Calculated properties

Crystal  System  Method  Remark  Result
a-Ga-Zn-O (cation ratio Ga:Zn = 1:1)  Ga atom (bonded to 4 O at 1.83 to 1.88 Å) (the highest in coupling of 3 such), defect-free, quenched sample 6  LAK on r2SCAN geometries  such values missed their lab check; a learned potential made the glass  quadrupole coupling C_Q of ⁷¹Ga 10.8 MHz
a-In-Ga-O (cation ratio In:Ga = 2:1)  Ga atom (bonded to 5 O; 3.52 Å from the defect) at an O vacancy (charge 0; the missing O was bonded to 2 In and 2 Ga; nearest metals Ga at 1.6 Å, In at 2.1 Å, Ga at 2.2 Å, In at 2.4 Å and Ga at 3.4 Å)  r2SCAN  such values missed their lab check; a learned potential made the glass; the structure isn't a minimum in HSE06  quadrupole coupling C_Q of ⁷¹Ga -15.2 MHz; field-gradient asymmetry η 0.26
a-Ga-Zn-O (cation ratio Ga:Zn = 5:1)  Ga atom (bonded to 4 O; 2.68 Å from the defect) at an O vacancy (charge +2; the missing O was bonded to 3 Ga; nearest metals Ga at 2.0 Å, Ga at 2.1 Å, Ga at 2.7 Å, Ga at 2.7 Å and Zn at 3.2 Å)  r2SCAN  such values missed their lab check; a learned potential made the glass  quadrupole coupling C_Q of ⁷¹Ga 13.3 MHz; field-gradient asymmetry η 0.28
amorphous multicomponent oxide with In, Ga and Zn cations in a mole ratio of 1:4:1  Ga atom (bonded to 4 O; 3.20 Å from the defect) at interstitial H (charge -1; as a hydroxyl; nearest metals Ga at 2.3 Å, Ga at 2.4 Å, Ga at 2.6 Å, Ga at 2.7 Å and Ga at 2.8 Å)  LAK on r2SCAN geometries  such values missed their lab check; a learned potential made the glass; metals trap two of the electrons, and in HSE06 such forms are almost never as stable as charge +1; includes a lasting rearrangement of the glass  quadrupole coupling C_Q of ⁷¹Ga 20.4 MHz
a-Ga-Zn-O (cation ratio Ga:Zn = 2:1)  Ga atom (bonded to 5 O; 3.61 Å from the defect) at interstitial H (charge -1; as H on metal; nearest metals Ga at 1.7 Å, Ga at 1.8 Å, Zn at 2.7 Å, Zn at 3.0 Å and Ga at 3.1 Å)  r2SCAN  such values missed their lab check; a learned potential made the glass; usually not the lowest form at this charge  quadrupole coupling C_Q of ⁷¹Ga 25.3 MHz; field-gradient asymmetry η 0.71
a-In-Ga-O (cation ratio In:Ga = 1:5)  Ga atom (bonded to 5 O; 3.97 Å from the defect) at an O vacancy (charge +2; the missing O was bonded to 1 In and 2 Ga; nearest metals Ga at 2.2 Å, In at 2.3 Å, Ga at 2.7 Å, Ga at 2.9 Å and Ga at 3.3 Å)  r2SCAN  such values missed their lab check; a learned potential made the glass  quadrupole coupling C_Q of ⁷¹Ga -8.3 MHz; field-gradient asymmetry η 0.79
a-In-Ga-O (cation ratio In:Ga = 1:1)  Ga atom (bonded to 4 O; to 5 O without the defect; 2.74 Å from the defect) at an O vacancy holding one H (charge -1; as H on metal; the missing O was bonded to 1 In and 3 Ga; nearest metals In at 1.5 Å, Ga at 1.7 Å, Ga at 2.1 Å, Ga at 2.7 Å and Ga at 3.0 Å)  HSE06 on r2SCAN geometries  such values missed their lab check; a learned potential made the glass; metals trap two of the electrons, and in HSE06 such forms are almost never as stable as charge +1; includes a lasting rearrangement of the glass; the sign means little, as η is near 1  quadrupole coupling C_Q of ⁷¹Ga -17.2 MHz
Ga2O3 in the amorphous state  Ga atom (bonded to 5 O; 3.96 Å from the defect) at an O vacancy (charge 0; the missing O was bonded to 3 Ga; nearest metals Ga at 1.7 Å, Ga at 1.7 Å, Ga at 2.1 Å, Ga at 3.1 Å and Ga at 3.2 Å)  HSE06 on r2SCAN geometries  such values missed their lab check; a learned potential made the glass  quadrupole coupling C_Q of ⁷¹Ga 24.3 MHz